DFT results

1. LiBa5Nb4O15 in R-3m: r2SCAN meta-GGA spin polarization of the current 97 %
2. K3LiU2Te6 in C2/m: r2SCAN+rVV10 spin polarization of the current 100 %
3. CrCl2F4 in C2/m: r2SCAN+rVV10 spin polarization of the current 5 %
4. CsCr3F9 in P6/mmm: r2SCAN+U spin polarization of the current 100 %
5. Sr3SnRuO7 in I4mm: r2SCAN meta-GGA spin polarization of the current -72 %
6. KMnZrSe3 in Cmcm: r2SCAN+rVV10 spin polarization of the current -100 %
7. Cs2Cu2CrTe4 in C2/m: r2SCAN+rVV10 spin polarization of the current 16 %
8. K8PuO6 in R-3: r2SCAN+rVV10 spin polarization of the current -97 %
9. Na4Np3VS8 in R-3m: r2SCAN meta-GGA spin polarization of the current 100 %
10. CaRhAsO6 in P-31c: r2SCAN meta-GGA spin polarization of the current -100 %
11. Rb3ScU2S6 in C2/m: r2SCAN+rVV10 spin polarization of the current 100 %